Computed values

At the LDA+U level, Hf_V in scheelite-type yttrium orthovanadate (I4₁/a) (1 out of 4) shows a net spin moment of the cell of 0.997 μB and a largest spin moment on one atom of 0.100 μB.
At the GGA-PBEsol level, Ir_Ta in B-tantala (25% Ir-doped) (remark: doubtful: the moment doesn't fit the electron count, so bands are partly filled on this k-mesh) shows a net spin moment of the cell of 0.797 μB and a largest spin moment on one atom of 0.325 μB.
At the r2SCAN+rVV10 level, Pt_Mn in orthorhombic Sr₃MnN₃ (Cmcm) (1 out of 4) shows a net spin moment of the cell of 1 μB and a largest spin moment on one atom of 1.338 μB.
According to HLE16, Au_P in wurtzite-derived Mg₂PN₃ (1 out of 6) (remark: doubtful: the moment doesn't fit the electron count, so bands are partly filled on this k-mesh) has a net spin moment of the cell of 2.761 μB and a largest spin moment on one atom of 0.532 μB.
At the r²SCAN level, Sb substituting for Sn in SnZrCl6 (R-3) (1 in 4) shows a net spin moment of the cell of 1 μB and a largest spin moment on one atom of 0.257 μB.
According to GGA-PBEsol, Sb substituting for Mo in WMoS2Te2 (R3m) (1 in 4) (remark: doubtful: the moment doesn't fit the electron count, so bands are partly filled on this k-mesh) has a net spin moment of the cell of 0.758 μB and a largest spin moment on one atom of 0.101 μB.
According to r2SCAN+rVV10, Zn_Pb in pyrite-type lead dioxide (12.5% Zn-doped) has a net spin moment of the cell of 2.074 μB and a largest spin moment on one atom of 0.262 μB.
According to GGA-PBEsol, a neutral Se vacancy in Li2MnSnSe4 (I-4) (32-atom cell) has a net spin moment of the cell of 0.000 μB and a largest spin moment on one atom of 4.157 μB.
According to SOGGA, Mn_Ni in rhombohedral La₂CoNiO₆ (R3̄) (1 out of 4) (remark: doubtful: the moment doesn't fit the electron count, so bands are partly filled on this k-mesh) has a net spin moment of the cell of 11.26 μB and a largest spin moment on one atom of 2.846 μB.
At the r²SCAN level, v_Si (q = 0) (site 7 of 7) in orthorhombic Si₁₁C (Pmm2) (simulation box of 48 atoms) (remark: doubtful: the moment doesn't fit the electron count, so bands are partly filled on this k-mesh) shows a net spin moment of the cell of 1.778 μB and a largest spin moment on one atom of 0.368 μB.
At the HSEsol level, Sb_Al in tetragonal NiAl₂O₄ (nickel aluminate) (I4₁/amd) (1 out of 8) shows a net spin moment of the cell of 6.075 μB and a largest spin moment on one atom of 1.416 μB.
At the GGA-PBEsol level, Sr_Rb in tetragonal RbNaMg₂P₂ (P4mm) (1 out of 8) (remark: doubtful) shows a net spin moment of the cell of 0.496 μB and a largest spin moment on one atom of 0.022 μB.